Simulation summary

1. CaRhIn in Pnma, r2SCAN structure, axes b < a < c: DFT (PBEsol) ⟨v_F⟩ 5.59 ×10⁵ m/s
2. perovskite-structured SrTiO3, coherent epitaxial (110) film on SrMoO3, P1 symmetry, pseudocubic a ≤ b, single-domain state at 0 K and constant strain: DFT (PBEsol) (remark: the same calculation in r2SCAN+rVV10 missed its lab check; the cell is polar, so this may be a frozen ferroelectric's response; omits the quantum motion that keeps real SrTiO3 non-polar) isotropic average of the static dielectric tensor 119, zero-frequency dielectric constant for E ⊥ film plane 121, static relative permittivity along the a axis 128, zero-frequency dielectric constant for E ∥ b 117, static dielectric constant along c 112